First-principles data

According to r2SCAN+rVV10, the reaction SiH3(NSi2H6) → SiH3* + NSi2H6* (opening one of the surface's Si-Si bonds) on Si(100)-(2×1) with H-Si-Si-H surface dimers (one H per dimer atom) (1.18 nm² cell) (remark: not checked against measurements) has an energy of the adsorbed products relative to the separated reactants of -0.06 eV. At the rev-vdW-DF2 level, the elementary step CH2CO* + * → CH2C* + O* on Mo(110) (remark: not checked against measurements) shows a surface reaction energy ΔE, each adsorbate in its own cell of -1.58 eV.